At the optB88-vdW level, Zr2S (P-3m1) shows a volume per atom of 20.3 Å^3/atom.